Calculations on gaseous [Sb(OMe)3]2 with PBE0-D3(BJ) yield a shortest Sb-O distance (centre to ligand) of 1.950 Å, a longest Sb-O distance (centre to ligand) of 2.504 Å, an intrinsic atomic orbital charge on the central Sb of 1.46 e, a Bader charge on the central Sb of 1.96 e and a distance between the two central atoms of 3.774 Å.